At the LAK on r2SCAN geometries level, an O atom (bonded to 1 In and 2 Zn; 2.55 Å from the defect) at an O vacancy holding one H (charge -1; as H on metal; the missing O was bonded to 1 In, 1 Ga and 2 Zn; nearest metals Zn at 1.7 Å, Zn at 1.8 Å, Ga at 1.8 Å, In at 2.6 Å and Zn at 3.3 Å) in amorphous InGaZnO4 (cooled at 270 K/ps) (remark: such values missed their lab check; a learned potential made the glass; it may ionize in a larger cell; metals trap two of the electrons, and in HSE06 such forms are almost never as stable as charge +1) shows a C_Q(¹⁷O) of 3.04 MHz.